Computed values

With RPBE-D3//r2SCAN+rVV10, we obtain for SbCl3 on α-cristobalite SiO2(101) with 4.9 single silanols per nm² (non-dissociative adsorption, θ = 0.61 nm⁻²) (remark: the same calculation in r2SCAN+rVV10 missed its lab check) an adsorption energy (negative if bound) of -0.51 eV.